Computed values

Task: estimate the DFT-r2SCAN result for an In atom (bonded to 5 O at 2.07 to 2.19 Å) in amorphous InZnO_x (In/Zn = 1/2) (pristine, quenched model 3) (remark: such values missed their lab check, which had only other elements; a learned potential made the glass).
Answer: indium-115 quadrupolar coupling C_Q 285 MHz and η_Q 0.30

Task: estimate the HSE06 on r²SCAN geometries result for an In atom (bonded to 6 O; 2.82 Å from the defect) at interstitial H (charge -1; as a hydroxyl; nearest metals In at 2.8 Å, In at 2.8 Å, In at 3.0 Å, In at 3.0 Å and In at 3.2 Å) in amorphous In-Ga oxide (In:Ga = 2:1) (remark: such values missed their lab check, which had only other elements; a learned potential made the glass; metals trap two of the electrons, and in HSE06 such forms are almost never as stable as charge +1; includes a lasting rearrangement of the glass).
Answer: indium-115 quadrupolar coupling C_Q 176 MHz

Q: What does DFT-r2SCAN give for an In atom (bonded to 5 O and 1 H; to 6 O without the defect; 2.24 Å from the defect) at an O vacancy holding one H (charge +1; as H on metal; the missing O was bonded to 3 In and 1 Zn; nearest metals Zn at 1.9 Å, In at 2.1 Å, In at 2.2 Å, In at 2.8 Å and Zn at 3.0 Å) in a-InGaZnO (In:Ga:Zn = 5:1:3) (remark: such values missed their lab check, which had only other elements; a learned potential made the glass)?
A: The indium-115 quadrupolar coupling C_Q is 160 MHz and the η_Q is 0.75.

Q: What does DFT-r2SCAN give for an In atom (bonded to 5 O at 2.06 to 2.25 Å) in amorphous InZnO_x (In/Zn = 1/3) (pristine, quenched model 7) (remark: such values missed their lab check, which had only other elements; a learned potential made the glass; the sign means little, as η is near 1)?
A: The indium-115 quadrupolar coupling C_Q is -106 MHz and the η_Q is 0.97.

Q: What does DFT-r2SCAN give for an In atom (bonded to 5 O; 3.41 Å from the defect) at interstitial H (charge -1; as H on metal; nearest metals Zn at 1.8 Å, In at 2.0 Å, In at 3.3 Å, In at 3.3 Å and In at 3.4 Å) in amorphous In-Zn oxide (In:Zn = 5:1) (remark: such values missed their lab check, which had only other elements; a learned potential made the glass; usually not the lowest form at this charge)?
A: The indium-115 quadrupolar coupling C_Q is 225 MHz and the η_Q is 0.59.

Task: estimate the LAK on r²SCAN geometries result for an In atom (bonded to 6 O; 3.84 Å from the defect) at interstitial H (charge +1; as a hydroxyl; nearest metals In at 2.6 Å, Ga at 2.7 Å, In at 2.7 Å, In at 3.3 Å and In at 3.4 Å) in a-InGaZnO (In:Ga:Zn = 10:1:1) (remark: such values missed their lab check, which had only other elements; a learned potential made the glass; includes a lasting rearrangement of the glass).
Answer: indium-115 quadrupolar coupling C_Q -204 MHz

Q: What does HSE06 on r²SCAN geometries give for an In atom (bonded to 6 O; 3.73 Å from the defect) at an O vacancy holding one H (charge -1; as H on metal; the missing O was bonded to 3 In and 1 Zn; nearest metals In at 1.9 Å, In at 2.1 Å, In at 2.6 Å, Zn at 2.7 Å and In at 2.9 Å) in amorphous InZnO_x (In/Zn = 2/1) (remark: such values missed their lab check, which had only other elements; a learned potential made the glass; it may ionize in a larger cell; metals trap two of the electrons, and in HSE06 such forms are almost never as stable as charge +1)?
A: The indium-115 quadrupolar coupling C_Q is -242 MHz.

Q: What does LAK on r²SCAN geometries give for an In atom (with a share of the trapped electrons; neighbours O at 2.14, 2.21, 2.33 and 2.36 Å; nearest metal Ga at 2.86 Å; 1.87 Å from the defect) at an O vacancy holding one H (charge -1; as H on metal; the missing O was bonded to 2 In and 1 Ga; nearest metals In at 1.9 Å, Ga at 1.9 Å, In at 2.4 Å, Zn at 2.6 Å and Zn at 3.3 Å) in amorphous In-Ga-Zn oxide (In:Ga:Zn = 2:1:3) (remark: such values missed their lab check, which had only other elements; a learned potential made the glass; it may ionize in a larger cell; metals trap two of the electrons, and in HSE06 such forms are almost never as stable as charge +1; the sign means little, as η is near 1)?
A: The indium-115 quadrupolar coupling C_Q is -258 MHz and the η_Q is 0.88.

Q: What does HSE06 on r²SCAN geometries give for an In atom (bonded to 6 O; 3.39 Å from the defect) at an O vacancy holding two H (charge 0; as two H on metals; the missing O was bonded to 3 In and 1 Ga; nearest metals In at 2.1 Å, Ga at 2.2 Å, In at 2.3 Å, In at 2.4 Å and In at 3.3 Å) in amorphous InGaO_x (In/Ga = 3/1) (remark: such values missed their lab check, which had only other elements; a learned potential made the glass)?
A: The indium-115 quadrupolar coupling C_Q is 124 MHz.

Q: What does LAK on r²SCAN geometries give for an In atom (bonded to 5 O; to 6 O without the defect; 3.44 Å from the defect) at an O vacancy with one H 3.4 Å away (charge -1; as H on metal; the missing O was bonded to 3 In and 1 Ga; the metals nearest to the vacant site are In at 1.5 Å, In at 2.0 Å, Ga at 2.2 Å, In at 3.3 Å and Ga at 3.6 Å) in amorphous InGaO_x (In/Ga = 1/1) (remark: such values missed their lab check, which had only other elements; a learned potential made the glass; metals trap two of the electrons, and in HSE06 such forms are almost never as stable as charge +1)?
A: The indium-115 quadrupolar coupling C_Q is 310 MHz.

Task: estimate the LAK on r²SCAN geometries result for an In atom (bonded to 5 O; 3.48 Å from the defect) at an O vacancy holding one H (charge -1; as H on metal; the missing O was bonded to 3 In; nearest metals In at 1.9 Å, In at 2.0 Å, In at 2.4 Å, In at 3.0 Å and Ga at 3.5 Å) in amorphous In-Ga-Zn oxide (In:Ga:Zn = 3:2:1) (remark: such values missed their lab check, which had only other elements; a learned potential made the glass; metals trap two of the electrons, and in HSE06 such forms are almost never as stable as charge +1).
Answer: indium-115 quadrupolar coupling C_Q -99 MHz

Task: estimate the LAK on r²SCAN geometries result for an In atom (bonded to 6 O; 3.57 Å from the defect) at interstitial H (charge -1; as H on metal; nearest metals Ga at 1.6 Å, In at 1.9 Å, Ga at 2.9 Å, Ga at 3.3 Å and In at 3.6 Å) in amorphous InGaO_x (In/Ga = 1/2) (remark: such values missed their lab check, which had only other elements; a learned potential made the glass; usually not the lowest form at this charge).
Answer: indium-115 quadrupolar coupling C_Q -177 MHz